When W3Pt (space group Pm-3n, No. 223) is calculated with r2SCAN (remark: doubtful: it includes the strain energy of another functional's geometry), the energy of formation is 0.04 eV/atom.